Calculated properties

formula	symmetry	case	theory	remark	result
Ti at the Σ13 (510)[001] symmetric tilt grain boundary in fcc Al	-	one solute atom per 1.22 nm²	r2SCAN meta-GGA	not checked against measurements; may depend on the cell's size	surface segregation energy from a substitutional site in bulk Al, solute at its most stable site on either fracture surface (negative if bound) 0.13 eV
gas-phase transfer of the allyl ligand from CpNi(allyl) to BCl₃, yielding CpNiCl and BCl₂CH₂CHCH₂	-	-	ωB97M-V//ωB97X-D3(BJ)	not checked against measurements	enthalpy of reaction at 298 K -16.5 kJ/mol; molar Gibbs energy change on reaction at 100 °C and a pressure of 1 bar -32.1 kJ/mol; molar Gibbs energy change on reaction at 200 °C and a pressure of 1 bar -35.3 kJ/mol; molar Gibbs energy change on reaction at 300 °C and a pressure of 1 bar -38.3 kJ/mol; molar Gibbs energy change on reaction at 400 °C and a pressure of 1 bar -41.1 kJ/mol
SiO2 on Si(110)	-	O atom (bonded to 1 Si at 1.60 Å and 1 Sb at 1.94 Å with an angle of 149°; bonded to the added Sb; 1.9 Å into the amorphous SiO2 from the interface) at a Si dangling bond (backed by two O and one Si) with Sb in place of the Si (charge 0; 1.7 Å into the amorphous SiO2 from the interface) in a stack	PBEsol ΔSCF on HSE06 geometries	atoms' shifts narrowly missed their lab check; one small model of the interface	O 1s binding energy shift relative to the average inside the defect-free amorphous SiO₂ -1.62 eV; initial-state (IS) core-level shift ΔEIS of O 1s, with the mean binding energy inside the defect-free amorphous SiO₂ taken as zero -0.45 eV; ΔBE(O 1s), final-state component, w.r.t. avg. BE inside defect-free a-SiO₂ -1.17 eV
freestanding Hf₀.₅Zr₀.₅O₂ membrane with (111) faces and 6 cation layers, derived from the polar oIII polymorph (Pca2_1)	-	polar axis c, Hf and Zr in alternate planes, 1×2 cell, with 2 × (OH⁻ added on the positive face and H⁺ added on the negative face), doped with 2 La for Hf and 1 O vacancy per 91 Å² cell, dopants in the middle layers	LDA on r²SCAN+rVV10 geometries	not checked against measurements; sensitive to the arrangement of H; its sign can depend on which middle layer the dopants took	doping-induced change in the vacuum level difference (positive polar surface minus negative polar surface) 0.01 eV
product complex of the gas-phase ligand exchange AlH(CH3)2 + Al(N(CH3)2)3 → AlH(N(CH3)2)(CH3) + Al(N(CH3)2)2(CH3)	-	singlet	r²SCAN-D4//ωB97X-D3(BJ)	not checked against measurements	enthalpy relative to the separated reactants at 298 K -243.8 kJ/mol
hexagonal ruthenium	P6₃/mmc, hexagonal	interstitial H paired with W substituting for Ru, 96-site supercell, 4.51 Å apart, sharing 1 host neighbour, H beside 6 Ru	r2SCAN meta-GGA	not checked against measurements	pair binding energy (positive when binding is favorable) 0.011 eV
the gas-phase ligand exchange W((CH3)3CN)2(N(CH3)2)2 + BH3 → WH((CH3)3CN)2(N(CH3)2) + BH2N(CH3)2	-	-	transition-state theory with Eckart tunneling on PBE0-D3(BJ)//ωB97X-D3(BJ)	not checked against measurements; in ωB97M-V at 300 °C it's limited by collisions, so only an upper bound; overstated, as the saddle lies below the reactants	log10 k at 100 °C (high-pressure limit, k in cm³ molecule⁻¹ s⁻¹) -9.2; log10 k at 200 °C (high-pressure limit, k in cm³ molecule⁻¹ s⁻¹) -9.2; log10 k at 300 °C (high-pressure limit, k in cm³ molecule⁻¹ s⁻¹) -9.1; log10 k at 400 °C (high-pressure limit, k in cm³ molecule⁻¹ s⁻¹) -9.1
gas-phase dissociative electron attachment e⁻ + MgPhCl → MgCl⁻ + Ph	-	-	CCSD(T)//ωB97X-D3(BJ)	not checked against measurements	thermodynamic energy threshold E_thr at 0 K 1.58 eV